We ran r2SCAN0 on K2RbYI6 (No. 146) and found that its calculated bandgap energy is 5.72 eV.
We ran GGA-PBEsol on Ga5AlP3As3 (No. 156) (remark: without LO-TO splitting) and found that its maximum zone-center phonon frequency (no LO-TO splitting) is 440 cm^-1.
We ran DSH on BiTeF (No. 166) and found that its calculated bandgap energy is 0.79 eV.
When V4CN3 (Cmm2) (on the lattice of Ta4CN3) is calculated with GGA-PBEsol, the bulk resistivity at room temperature is 88.8 μΩ-cm.